Computed values

## tetragonal In(110)/cubic RbI(110) interface, lattice match 3
r2SCAN+rVV10 with HSE06 band edges results
remark: this method failed a lab check: a barrier's change between two metals on one substrate
Schottky barrier Φn: 2.05 eV
Schottky barrier Φp: 2.56 eV